Formula & Space group & Case & Theory & Remark & Result \\
\hline
B$_4$PN$_3$ & #215 & - & GFN1-xTB (tight binding) & - & theoretical largest gap near E$_F$ 4.793 eV; theoretical energy separation between the highest filled and lowest empty states 4.793 eV \\
Li$_5$TiNAs$_2$ & #123 & Sc dopant on a Ti site, 1 in 4 & r2SCAN & - & D(E) averaged from about 0.4 eV below to about 0.4 eV above E$_F$ 0.188 states/eV per atom \\
δ′-dititanium nitride & #141 & P dopant on a N site, 1 in 10 & PBE & - & length of lattice vector a 4.211 Å; c-axis lattice parameter 8.947 Å; average distance from the impurity site to the 6 nearest atoms 2.272 Å; volumetric strain based on volume per atom 3.998 % \\
ordered Na$_2$Se$_{0.25}$S$_{0.75}$ & #221 & - & PBEsol & doubtful & harmonic mean of the directional hole effective masses 0.877 m0 \\
Ba2ZrTiO6 & P4mm & neutral O vacancy (next to 1 Ti), 30-atom cell & PBEsol & doubtful: the moment doesn't fit the electron count, so bands are partly filled on this k-mesh & total spin moment m$_s$ of the cell 1.777 Bohr magnetons; largest atomic spin magnetic moment 0.311 Bohr magnetons \\
In4Ga3P6As & Cm & C substituting for P (site 5 of 6), 1 in 12 & r2SCAN & - & energy of substitution 3.33 eV \\
WMoS2Te2 & P3m1 & V substituting for W, 1 in 4 & rev-vdW-DF2 & - & length of lattice vector a 3.359 Å; c-axis lattice parameter 13.14 Å; average distance from the impurity site to the 6 nearest atoms 2.533 Å; volumetric strain based on volume per atom -0.446 % \\
CsCrS2 & R-3m & Sb substituting for S, 1 in 14 & r2SCAN & doubtful & total spin moment m$_s$ of the cell 20 Bohr magnetons \\